First-principles data

Crystal, Symmetry, Case, Theory, Result
Ga₂GeTe, I4̄2d, "gap: HSE06, wavelength: 589, thickness: 500", r2SCAN with independent particles and HSE06's gap, spread of the onset of absorption between polarisations 0.08 eV; absorption coefficient at 589 nm 12.89 per μm; limiting solar efficiency of a film 500 nm thick 27.8 %; electronic permittivity by independent particles 12.74
ordered Mg₀.₅Hg₀.₅Te, I4̄2d, -, r2SCAN+rVV10 with independent particles and HSE06's gap, spread of the onset of absorption between polarisations 0.01 eV; electronic permittivity by independent particles 7.47; absorption coefficient at 589 nm 4.99 per μm